OH on Te's site in free-standing monolayer 2H-WTe2
functional: HSE
remark: a charge is only barely stable
stable charge state at midgap Fermi level: 0.00 e
most positive stable charge state: 1 e
lower limit of the stable charge-state range: -1 e

Co on B's site in free-standing monolayer h-BN
functional: r2SCAN+rVV10
stable charge state at midgap Fermi level: 0.00 e

MgZnO2 (space group Pmc21), interstitial Au, an ordered alloy, with the pure elements as reservoirs
functional: rev-vdW-DF2 with HSE06 band edges
remark: a lower state may be missing; not checked against measurements
most stable charge state with the Fermi level at midgap: 1 e

free-standing 2H-WSe2 monolayer with Lu at the W site
functional: r2SCAN+rVV10
remark: a further charge may be stable
stable charge state at midgap Fermi level: -1 e